formula  symmetry  case  functional  remark  result
wurtzite aluminum nitride  P63mc  defect pair of a calcium substitutional on aluminum and a hafnium substitutional on aluminum, charge -1, spin 1/2, about C1 symmetry, nucleus: N with 4 Al at 1.87 to 1.90 Å, 3.59 Å from the atom with the most spin  r2SCAN on HSE06 geometries  -  ¹⁴N quadrupole coupling constant e²qQ/h -0.29 MHz; N↑ − N↓ in the atom's Voronoi cell 0.043 electrons
wurtzite gallium(III) nitride  -  interstitial gold, charge +2, spin 1/2, about Cs symmetry, nucleus: N with 4 Ga at 1.92 to 1.95 Å, 2.91 Å from the atom with the most spin, mean of 2 alike  PBEsol on HSE06 geometries  the sign means little, as η is near 1  ¹⁴N quadrupole coupling constant e²qQ/h 0.44 MHz